With LDA, we obtain for a sheet of Sn3GeTe2S2Se4 (remark: doubtful: the cell and its end members may not have kept one structure) an energy of mixing from Sn3GeS4Se4 and Sn3GeTe4Se4 as such sheets of 0.889 meV/atom.